Simulation summary

| Formula | Symmetry | System | Method | Remark | Result | expt. |
|---|---|---|---|---|---|---|
| MnFe$_{2}$Co | Pmmm, #47 | - | DFT-PBE | - | volume per atom 11.4 Å3/atom | - |
| Cd$_{4}$Zn$_{2}$Se$_{3}$S$_{3}$ | Pm, #6 | 1/1 superlattice | Stillinger-Weber (force field) | - | volume per atom 24.5 Å3/atom | - |
| CdZnSeS | P$\bar{4}$m2, #115 | 4/4 superlattice | MACE-MPA-0 (machine-learned potential) | - | volume per atom 24.9 Å3/atom | - |
| molybdenum disulfide | - | 2D sheet, parallel-stacked bilayer with S in the hollow position | DFT (LDA) | doubtful | electron affinity χ 4.25 eV | - |
| HfZrW2C2 | P3m1 | 2 + 2 superlattice | DFT-PBEsol | - | calculated band gap E$_{g}$ 0.00 eV | - |
| SiSSe | - | 2D sheet, 2L, θ = 180°, Se atop Si | DFT (LDA) | doubtful | E$_{vac}$ − E$_{VBM}$ 6.03 eV | - |
| ZrSSe | - | 2D sheet, parallel bilayer, Se-on-Zr stacking | DFT-r2SCAN | doubtful | electron affinity χ 5.22 eV | - |
| Ni$_{2}$Pd$_{2}$SiGe$_{3}$ | Pm, #6 | 2/2 superlattice | DFT-r2SCAN | - | density ρ 8.289 g/cc; average nearest-neighbour interatomic distance 2.388 Å; a-axis lattice constant 6.020 Å; lattice parameter b 3.483 Å; lattice parameter c 11.01 Å; β angle of the conventional unit cell 90.00 deg | - |
| ScBiSe$_{2}$Te | - | 2D sheet, 2L, θ = 180°, Te atop Sc | DFT-HSE06 | doubtful | electron affinity χ 6.11 eV | - |
| NaTaO3 | Amm2 | - | DFT-r2SCAN | doubtful | direction-averaged hole mass m$_{h}$ (harmonic mean) 1.589 m₀ | - |
| Fe$_{4}$CoCuNi$_{2}$ | P4/mmm, #123 | 1/1 superlattice | DFT-PBE | - | net spin moment 1.65 μ_B/atom | - |
| NiAuMgZn | P4/mmm, #123 | 1/1 superlattice | MACE-MPA-0 (machine-learned potential) | - | K$_{0}$ 87 GPa | - |
| hcp hafnium | - | - | DFT (LDA) | - | calculated band gap E$_{g}$ 0.00 eV | band gap = 0 eV (hcp, a metal, no gap) |
| BaSrCa$_{2}$N$_{2}$Cl$_{2}$ | R3m, #160 | 2/2 superlattice | PET-MAD-S 1.6+D3(BJ) (machine-learned potential) | - | formation energy per atom -1.80 eV/atom | - |
| SnSSe | - | 2D sheet, parallel-stacked bilayer, Se on top of Se | PET-MAD-S 1.6+D3(BJ) (machine-learned potential) | - | interlayer binding energy of the bilayer 0.280 J/m^2 | - |
| HfSSe | - | sheet, two layers, parallel, S over Hf | PBE0@PBE | - | calculated direct gap E$_{g}$,dir 3.190 eV | - |